First-principles data

compound & system & method & remark & result \\
\hline
activated complex through which CH$_{3}$CH$_{2}$I oxidatively adds to RhCl(CO) in the gas phase to yield Rh(C$_{2}$H$_{5}$)ClI(CO) & triplet channel & ωB97X-D3(BJ) & - & absolute value of the imaginary frequency 330 1/cm; r_Rh–H (extra reactant–reactant bond) 1.89 angstrom; Mayer bond order for the additional inter-reactant Rh-H bond 0.21; Hirshfeld charge of the first reactant fragment -0.06 e; net spin population on the first reactant fragment 1.81 \\
+2 charged peroxide defect (self-trapped holes) in amorphous InGaZnO$_{4}$ & localized within a few Å of an O site at the valence band maximum, originally coordinated by two Zn (1.87, 1.90 Å) and one In (2.06 Å) & HSE06 (relaxed in HSE06) & a learned potential made the glass; not checked against measurements, and a related check on crystals missed; one site in one model; a lower form of another sort isn't counted & effective correlation energy U -0.65 eV \\